Calculated properties

Compound, Symmetry, System, Theory, Remark, Result
NbMoCN, P3m1, "O substituting for C, 11.1% O", PBE, -, electronic DOS in a window of about ±0.4 eV centered on the Fermi energy 0.366 states/eV per atom
NbWS3Se, P1, -, r2SCAN+D3(BJ)-ATM, -, electronic DOS in a window of about ±0.4 eV centered on the Fermi energy 0.422 states/eV per atom
trigonal GaAl3N3P, P3m1, "neutral Al_Ga, 32-atom cell", r2SCAN, -, electronic DOS in a window of about ±0.4 eV centered on the Fermi energy 0.053 states/eV per atom
Sr2CuO4, I4/mmm, -, PBE, doubtful, electronic DOS in a window of about ±0.4 eV centered on the Fermi energy 0.433 states/eV per atom
hexagonal ScCuSi, P-62m, -, PBEsol, -, electronic DOS in a window of about ±0.4 eV centered on the Fermi energy 0.248 states/eV per atom
HfC, I4/mmm, "N substituting for C, under +1% of biaxial strain in the (001) plane, 6.25% N", PBEsol, -, electronic DOS in a window of about ±0.4 eV centered on the Fermi energy 0.146 states/eV per atom
Ni4GeSi3, Pmm2, -, r2SCAN, -, electronic DOS in a window of about ±0.4 eV centered on the Fermi energy 0.278 states/eV per atom
orthorhombic TiAl2, Cmmm, "neutral v_Al (site 3 of 3), 36-atom cell", LAK, -, electronic DOS in a window of about ±0.4 eV centered on the Fermi energy 0.498 states/eV per atom
sederholmite (nickel monoselenide), -, "Al_Ni, 1 in 16", PBEsol, -, electronic DOS in a window of about ±0.4 eV centered on the Fermi energy 0.656 states/eV per atom
rhombohedral GaAlNAs, R3m, "Te_As, 1 in 7", r2SCAN, -, electronic DOS in a window of about ±0.4 eV centered on the Fermi energy 0.083 states/eV per atom
monoclinic titanium disilicide, C2/c, "As_Si (12-fold site), 1 in 20", PBEsol, -, electronic DOS in a window of about ±0.4 eV centered on the Fermi energy 0.318 states/eV per atom
orthorhombic HfZrTiN3, Imm2, "neutral v_Ti, 30-atom cell", PBE, -, electronic DOS in a window of about ±0.4 eV centered on the Fermi energy 0.289 states/eV per atom
hexagonal BiTaN2S, P-6m2, "Pb_Bi, 1 in 6", LDA, -, electronic DOS in a window of about ±0.4 eV centered on the Fermi energy 0.212 states/eV per atom
rhombohedral Hf3TaC2N2, R-3m, "Zr_Hf (next to 6 N), 1 in 12", PBEsol, -, electronic DOS in a window of about ±0.4 eV centered on the Fermi energy 0.280 states/eV per atom
hexagonal Ti3Co3SiGe2, P-6, -, PBEsol, -, electronic DOS in a window of about ±0.4 eV centered on the Fermi energy 0.783 states/eV per atom; spin polarisation near the Fermi level 0.94 %; maximum local spin moment 0.064 Bohr magnetons
cubic Ta4GeC3, P-43m, "neutral v_Ta, 64-atom cell", LDA, -, electronic DOS in a window of about ±0.4 eV centered on the Fermi energy 0.417 states/eV per atom